DFT results

r2SCAN run on WFe5 (space group F-43m) finished: absorption cross section per particle volume (C_abs/V) for a small sphere immersed in water, 400 to 700 nm = 11 μm²/μm³, absorption cross section per particle volume (C_abs/V) for a small sphere immersed in water, 700 to 1350 nm = 3.9 μm²/μm³
r2SCAN run on MnNi4Pt4 (space group I4/mmm) finished: absorption cross section per particle volume (C_abs/V) for a small sphere immersed in water, 400 to 700 nm = 14 μm²/μm³, absorption cross section per particle volume (C_abs/V) for a small sphere immersed in water, 700 to 1350 nm = 3.8 μm²/μm³
r2SCAN run on Y4PS3 (space group Pm-3m, #221) finished: absorption cross section per particle volume (C_abs/V) for a small sphere immersed in water, 400 to 700 nm = 42 μm²/μm³, absorption cross section per particle volume (C_abs/V) for a small sphere immersed in water, 700 to 1350 nm = 6.0 μm²/μm³
r2SCAN run on Sr2AgIn3Ga4 (space group P-4m2, #115) finished: absorption cross section per particle volume (C_abs/V) for a small sphere immersed in water, 400 to 700 nm = 13 μm²/μm³, absorption cross section per particle volume (C_abs/V) for a small sphere immersed in water, 700 to 1350 nm = 5.6 μm²/μm³